| Crystal | System | Method | Remark | Result |
|---|---|---|---|---|
| amorphous 3:1:1 indium-gallium-zinc oxide | O atom (bonded to 1 In, 1 Ga and 1 Zn; 3.89 Å from the defect) at interstitial H (charge -1; as H on metal; nearest metals Ga at 1.8 Å, In at 1.9 Å, Zn at 3.0 Å, In at 3.4 Å and In at 3.4 Å) | HSE06 on r2SCAN geometries | such values missed their lab check; a learned potential made the glass; usually not the lowest form at this charge | quadrupole coupling C_Q of ¹⁷O 5.43 MHz |
| SiH3Cl adsorbed on the Si-terminated (011) surface of MnP-type RhSi (axes b < a < c) with 12.6 Si per nm² adsorbed beforehand | 1.58 nm² cell | RPBE//rev-vdW-DF2 | the same calculation in rev-vdW-DF2 missed its lab check on clean surfaces; an adsorbed state may be short-lived; the search may have missed a lower arrangement of the layer; the clean surface was searched harder than the layer; it binds differently on the clean surface | change in adsorption energy from the clean surface (positive if weaker) 0.10 eV |